| Formula | System | Theory | Remark | ΔZPE of sublimation [kJ/mol] |
|---|---|---|---|---|
| solid Fe(C14H8F6) (C14H8F6 has SMILES FC1(F)C(F)(F)C(F)([c-]2cccc2)C1(F)[c-]1cccc1) | molecular crystal, space group P21/c, 4 formula units per primitive cell | rev-vdW-DF2 | this method missed its lab check on differences between like compounds | -2.6 |
| solid-state Au(PCl3)Cl | molecular crystal, sp. gr. P21/c, Z(primitive) = 4 | rev-vdW-DF2 | this method missed its lab check on differences between like compounds | -1.7 |